We ran optB86b-vdW on a bilayer of WSSe (S-W-Se from the bottom) on WSSe (Se-W-S from the bottom) in AbA BcB stacking (sites lettered from the bottom, anions in capitals) (remark: not checked against measurements) and found that its out-of-plane potential difference (top minus bottom, in vacuum) is -68.4 mV, its interlayer shear mode frequency in the rigid-layer approximation is 16.2 cm^-1, its rigid-layer breathing mode frequency is 27.3 cm^-1, its energy splitting of the two highest occupied bands at K is 73 meV and its site-averaged interlayer electrostatic potential difference φ_upper − φ_lower is -67.5 mV. When a 5-layer stack of WSe2 in AbA BcB CbC BaB AbA stacking (sites lettered from the bottom, anions in capitals) is calculated with HSE06-D3(BJ) on r2SCAN+rVV10 geometries (remark: not checked against measurements), the out-of-plane potential difference (top minus bottom, in vacuum) is -90.8 mV and the out-of-plane polarization P_2D (positive upward) is -0.804 pC/m. When a 5-layer stack of BN in Ab Bc Ca Ab Ba stacking (sites lettered from the bottom, anions in capitals) is calculated with HSE06-D3(BJ) on r2SCAN+rVV10 geometries (remark: not checked against measurements), the out-of-plane potential difference (top minus bottom, in vacuum) is 349.2 mV and the out-of-plane polarization P_2D (positive upward) is 3.092 pC/m. When an α-In2Se3 homobilayer in the AbBcA BaCcB configuration with both tetrahedrally coordinated sides at the outer surfaces (at -1% biaxial strain, sites lettered from the bottom, anions in capitals) is calculated with optB86b-vdW (remark: not checked against measurements; a layer's own planes slip at some shifts, so it may keep its form only by symmetry), the out-of-plane potential difference (top minus bottom, in vacuum) is 29.4 mV, the interlayer shear mode frequency in the rigid-layer approximation is 12.7 cm^-1, the rigid-layer breathing mode frequency is 21.9 cm^-1 and the site-averaged interlayer electrostatic potential difference φ_upper − φ_lower is 29.7 mV.